Computed values

SiO2(101) (α-cristobalite, single SiOH: 4.9 nm⁻²), surface O atom (bonded to Si, and to Hf of the adsorbate; 0.4 Å below the adsorbate-free surface's top heavy atom) beside the adsorbed product of the step O-Hf(C5H5)(NMe2)2* + O3 → O-Hf(NMe2)2(C5H5O3)* (earlier: HfCp(NMe2)3 binds at O-H and loses NMe2 as HNMe2), coverage 0.61 per nm²; r2SCAN on r2SCAN+rVV10 geometries (remark: the product may have lower forms); Bader charge of O (ground state): -1.48 e; Bader charge of O (with the core hole, counting its charge): -0.84 e